Compound, Case, Functional, Remark, Result
ferroelectric orthorhombic hafnium(IV) oxide, "K hopping between interstitial positions, path: the lowest for long-range travel along one line, charge +1", r2SCAN, a rival form or path lies close; not checked against measurements, lowest principal value of the saddle's elastic dipole less the ground state's orientation average (positive if it expands the crystal) -14.2 eV; middle principal value of the saddle's elastic dipole less the ground state's orientation average (positive if it expands the crystal) 4.4 eV; highest principal value of the saddle's elastic dipole less the ground state's orientation average (positive if it expands the crystal) 19.1 eV
OH-functionalized 4H-SiC(0001) with one group on each top-layer Si atom, "bis(ethylcyclopentadienyl)ruthenium adsorbed, 0.98 nm² cell", r²SCAN+rVV10, on the hexagonally stacked one of this polytype's two terraces, shortest distance from the molecule's H to the surface's O 2.32 Å; net Bader charge of the adsorbed molecule 0.02 e
pair of neutral Xe and Ba atoms in vacuum, "lowest electronic state found, spin-unrestricted", scalar-relativistic r²SCAN, -, net number of unpaired spins (4 Å apart) 0.00; net number of unpaired spins (4.4 Å apart) 0.00
surface reaction CCHCHCHC(C)CHC* + O* ⟶ CCHC(C)CHCHCC* + OH* on the Ru(0001) slab, -, RPBE//rev-vdW-DF2, -, activation barrier from the separately adsorbed reactants 2.02 eV
"CHC_ad → C2_ad + H_ad on RhSi(011) (MnP-type, Si-terminated, axes b < a < c)", -, rev-vdW-DF2, this method missed its lab check, activation barrier from the adsorbed reactant 1.83 eV
adsorbed Pd atom (Pd_ad) on free-standing monolayer 1T-PtSe₂, -, r²SCAN+rVV10, such values missed their lab check, transition level above valence band (+1/0) 0.06 eV; transition level below conduction band (+1/0) 1.51 eV; transition level relative to the vacuum level (+1/0) -5.89 eV; transition level above valence band (0/-1) 1.72 eV; transition level below conduction band (0/-1) -0.15 eV; transition level relative to the vacuum level (0/-1) -4.23 eV
amorphous Al₂O₃ film surface with an areal OH density of 7.2/nm², "reaction O-H* + Ru(C6H6)(chd) → O-Ru(C6H6)(chd·H)* (Ru(C6H6)(chd) = (benzene)(1,3-cyclohexadiene)ruthenium), 1.11 nm² cell, gas at 10 Pa", transition-state theory on rev-vdW-DF2//r²SCAN+rVV10, this method missed its lab check on sticking probabilities; a lower path may exist; includes a surface proton's move; one patch of a glass that a learned potential made; other bonds change too; the slab has a lower form, "Arrhenius activation energy of the reaction from the adsorbed state (250 °C) 0.90 eV; log10 of the rate constant of the reaction from the adsorbed state in s⁻¹ (250 °C) 2.5; log10 of the forward rate per site in s⁻¹, ignoring the reverse reaction (250 °C) -4.2"
amorphous In2O3, "O atom (bonded to 3 In at 2.09 to 2.15 Å) (the higher in coupling of 2 such), defect-free, quenched sample 2", LAK on r²SCAN geometries, such values missed their lab check; a learned potential made the glass, quadrupole coupling C_Q of ¹⁷O 4.24 MHz